Computed values

* α-cristobalite SiO2(101) slab terminated by single silanols at a coverage of 4.9 nm⁻², bis(ethylcyclopentadienyl)ruthenium adsorbed on a full inhibitor layer of (dimethylamino)trimethylsilane (bound by SiMe3(NMe2) + H* → SiC3H9* + C2H7N; 2.5 per nm²), less one molecule per cell,, lateral cell area: 1.63 nm²: optB88-vdW//r2SCAN+rVV10 (remark: not checked against measurements) molecular adsorption energy (negative if bound) -1.12 eV
* Ir_5 cluster on the clean AlN(10-10) surface, energetically preferred flat adsorption geometry: r2SCAN+rVV10 shortest Ir-Ir distance within the cluster 2.40 Å, shortest distance to a surface N atom 1.97 Å, net Bader charge on the cluster -1.59 e, net Hirshfeld spin moment on the cluster 4.6 μB, adhesion energy against the free cluster frozen in this shape (positive if bound) 12.87 eV
* hawleyite (CdS), N_i center: DFT (r2SCAN) Bader charge of the N atom (defect charge +1) -1.19 e, Bader charge of the N atom (defect charge 0) -1.14 e
* OsSi (Pm-3m, cubic), complex of one Os atom on an Si site and one Si vacancy: DFT (PBEsol) (remark: the same calculation in r2SCAN missed its lab check on diffusion in compounds; uses lower magnetic states in which it wasn't relaxed) effective formation energy (stoichiometric crystal at 300 °C) 4.86 eV